- RhCl(PF₃)₂* + Al(CH₃)₂* → Al(CH₃)₂Cl* + Rh(PF₃)₂* on Rh(100): harmonic transition-state theory on optB88-vdW//rev-vdW-DF2 (remark: the same calculation in rev-vdW-DF2 missed its lab check on barriers; a ligand is bound by another atom than usual) log10(k$_{rev}$/s⁻¹) at 300 °C, per site at unit coverages 10.7
- 1T-hafnium disulphide, point defect Pt$_\text{Hf}$: DD-RSH-CAM (remark: a charge may not be stable) lower limit of the stable charge states -2 e
- O vacancy near the interface of SiO$_2$ deposited on the polar faces of Al$_{0.25}$Ga$_{0.75}$N, 4.4 Å into the amorphous SiO2 from interface 1, the metal face, (0001), of Al0.25Ga0.75N against SiO2, at a site bonded to 2 Si: HSE06 hybrid DFT (remark: one site in one model; includes a wider rearrangement of the stack; not converged with the cell's size; this method missed its lab check; includes rebonding) vertical trap level above E$_V$ of Al$_{0.25}$Ga$_{0.75}$N, charge state +1 → +2 0.26 eV, lattice relaxation energy following the vertical +1 → +2 transition 2.21 eV, offset ΔQ of the potential energy minima in the configuration coordinate diagram, +2/+1 3.6 amu^½ Å
- tetragonal hafnium orthosilicate (HfSiO$_4$) (space group No. 141), point defect Cu$_\text{Hf}$, net spin 2 μB at charge -1 and 1 μB at charge -2: r2SCAN meta-GGA (remark: such energies were too low in their lab check) vertical emission energy for radiative capture of an electron by the defect in charge state -1 3.60 eV, vertical excitation energy from the defect level to the CBM, initial charge state -2 5.54 eV, vertical emission energy for radiative capture of a hole by the defect in charge state -2 0.45 eV, vertical excitation energy from the VBM to the defect level, initial charge state -1 2.39 eV
- 4H-SiC (space group P63mc), Be on Si's site next to S on C's site, 4H polytype, charge +1, spin 1/2, on the hexagonal site of Si and the quasi-cubic site of C, about C1 symmetry, nucleus: S with 1 Be at 2.09 Å and 3 Si at 2.17 to 2.19 Å, part of the defect, 3.08 Å from the atom with the most spin: r2SCAN on HSE06 geometries ³³S nuclear quadrupole coupling constant 9.80 MHz, N↑ − N↓ in the atom's Voronoi cell 0.023 electrons
- trigonal diniobium nitride (Nb$_2$N) (space group No. 162), vanadium interstitial migration: r2SCAN meta-GGA Q$_{Bader}$(V), lowest-energy state -0.25 e, V magnetic moment in the lowest-energy configuration 0 μ_B, ΔV$_{rel}$ (ground state) 16.8 Å^3, nearest vanadium-nitrogen separation in the lowest-energy state 2.18 angstrom, nearest vanadium-niobium separation in the lowest-energy state 2.39 angstrom
- GaF3(01-12) at its sixfold site, top Ga atom (originally bonded to 6 F) carrying 1 Me2amd (the surface has 1 F fewer; Me2amd = N,N'-dimethylacetamidinate), 2.01 nm² cell: r2SCAN+rVV10 Ga Bader charge 2.14 e, overall QTAIM (Bader) charge of the ligands -0.37 e, outward shift of the Ga atom -0.06 angstrom, shortest bond length between the Ga atom and the surface 1.88 angstrom, number of surface bonds retained by the Ga atom 5
- cubic zirconium monocarbide (ZrC) (space group No. 225), point defect Nb$_\text{Zr}$, rich limits set by the pure elements or spontaneous vacancies, ignoring other compounds: r2SCAN meta-GGA (remark: not checked against measurements) dissolution energy of Nb from bulk Nb (Zr-rich) -0.49 eV, dissolution energy of Nb from bulk Nb (C-rich) -1.64 eV